Calculated properties

At the r2SCAN level, orthorhombic Nb5Pd [No. 65] shows a hyperbolic window width of 0.00 eV and an average interband contribution to Im(ε) in the 800–2500 nm range of 72. At the r2SCAN level, tetragonal Cu15Al4Ge [No. 123] shows a hyperbolic window width of 0.00 eV and an average interband contribution to Im(ε) in the 800–2500 nm range of 16.